DFT results

According to SevenNet-0 (machine-learned potential), K2ZnGeSe4 (P4/nbm) (remark: without LO-TO splitting) has a highest phonon wavenumber at q = 0 (without LO–TO splitting) of 254 cm-1.

At the PBEsol level, Ta5V3N6 (C2/m) (remark: without LO-TO splitting) shows a highest phonon wavenumber at q = 0 (without LO–TO splitting) of 670 cm-1.